Calculated properties

| formula | space group | method | result |
|---|---|---|---|
| Fe2TcAl | Fm-3m, no. 225 | r²SCAN with spin-orbit coupling, self-consistent | self-consistent anisotropy constant K in r2SCAN 0.96 MJ/m³; self-consistent anisotropy energy per magnetic atom in r2SCAN 0.154 meV |
| Fe5Co4 | I4/mmm, no. 139 | r²SCAN with spin-orbit coupling, self-consistent | self-consistent anisotropy constant K in r2SCAN 0.34 MJ/m³; self-consistent anisotropy energy per magnetic atom in r2SCAN 0.024 meV |
| ThCr2Si2-type KNi2Se2 | - | r²SCAN with spin-orbit coupling, self-consistent | self-consistent anisotropy constant K in r2SCAN 1.017 MJ/m³; self-consistent anisotropy energy per magnetic atom in r2SCAN 0.321 meV |
| TaFe | R-3m | r²SCAN with spin-orbit coupling, self-consistent | self-consistent anisotropy constant K in r2SCAN -1.82 MJ/m³; self-consistent anisotropy energy per magnetic atom in r2SCAN -0.331 meV |
| Mn2Pd3 | I4/mmm, no. 139 | r²SCAN with spin-orbit coupling, self-consistent | self-consistent anisotropy constant K in r2SCAN -0.72 MJ/m³; self-consistent anisotropy energy per magnetic atom in r2SCAN -0.166 meV |
| CoPd | P4/mmm, no. 123 | r²SCAN with spin-orbit coupling, self-consistent | self-consistent anisotropy constant K in r2SCAN 0.99 MJ/m³; self-consistent anisotropy energy per magnetic atom in r2SCAN 0.163 meV |
| vanadium(II) sulfide (VS) | P63/mmc, no. 194 | r²SCAN with spin-orbit coupling, self-consistent | self-consistent anisotropy constant K in r2SCAN -0.25 MJ/m³; self-consistent anisotropy energy per magnetic atom in r2SCAN -0.049 meV |
| Ni2Rh | I4/mmm | r²SCAN with spin-orbit coupling, self-consistent | self-consistent anisotropy constant K in r2SCAN 2.57 MJ/m³; self-consistent anisotropy energy per magnetic atom in r2SCAN 0.190 meV |
| Ta4Fe3 | P6/mmm, no. 191 | r²SCAN with spin-orbit coupling, self-consistent | self-consistent anisotropy constant K in r2SCAN -2.342 MJ/m³; self-consistent anisotropy energy per magnetic atom in r2SCAN -0.511 meV |
| Fe7Co | Im-3m, no. 229 | the calculation of magnetocrystalline anisotropy (cubic symmetry alone, to second order) | self-consistent anisotropy constant K in r2SCAN 0.00 MJ/m³; self-consistent anisotropy energy per magnetic atom in r2SCAN 0.000 meV; self-consistent anisotropy field in r2SCAN 0.0 T; self-consistent bound on the energy product in r2SCAN 0 kJ/m³; self-consistent magnetic hardness κ in r2SCAN 0.00 |
| Fe3Ni4Ga | I4/mmm, no. 139 | r²SCAN with spin-orbit coupling, self-consistent | self-consistent anisotropy constant K in r2SCAN -0.84 MJ/m³; self-consistent anisotropy energy per magnetic atom in r2SCAN -0.069 meV |
| HfFe3B2 | P6/mmm, no. 191 | r²SCAN with spin-orbit coupling, self-consistent | self-consistent anisotropy constant K in r2SCAN 1.16 MJ/m³; self-consistent anisotropy energy per magnetic atom in r2SCAN 0.152 meV |
| MnFeCo2 | Fm-3m, no. 225 | the calculation of magnetocrystalline anisotropy (cubic symmetry alone, to second order) | self-consistent anisotropy constant K in r2SCAN 0.00 MJ/m³; self-consistent anisotropy energy per magnetic atom in r2SCAN 0.000 meV; self-consistent anisotropy field in r2SCAN 0.0 T; self-consistent bound on the energy product in r2SCAN 0 kJ/m³; self-consistent magnetic hardness κ in r2SCAN 0.00 |
| kagome FeSn | P6/mmm | r²SCAN with spin-orbit coupling, self-consistent | self-consistent anisotropy constant K in r2SCAN -0.62 MJ/m³; self-consistent anisotropy energy per magnetic atom in r2SCAN -0.142 meV |
| FeCo2 | P4/mmm | r²SCAN with spin-orbit coupling, self-consistent | self-consistent anisotropy constant K in r2SCAN -0.68 MJ/m³; self-consistent anisotropy energy per magnetic atom in r2SCAN -0.048 meV |
| Fe3Co4 | I4/mmm, no. 139 | r²SCAN with spin-orbit coupling, self-consistent | self-consistent anisotropy constant K in r2SCAN -0.18 MJ/m³; self-consistent anisotropy energy per magnetic atom in r2SCAN -0.013 meV |